Simulation summary

compound, space group, case, functional, remark, result
GeSi2O6, C2, "+1.5% uniaxial strain along [001], other dimensions held", DFT (PBE), -, electron effective mass 0.54 electron masses
CdCu3SnSiO8, R3m, -1% biaxial strain in the (0001) plane, DFT (PBEsol), doubtful: the gap is so narrow that the bands may be inverted, electron effective mass 1.68 electron masses
Mn2NiNb2O8, C2/c, -, PBE+U, -, formation energy -2.5 eV per atom
Sn2PtS6, P-3m1, -, DFT-LDA, -, shear modulus (Hill average) 30.18 GPa; Young's modulus (Hill average) 75.47 GPa; elastic constant C11 165.5 GPa; elastic constant C12 49.88 GPa; elastic constant C13 31.42 GPa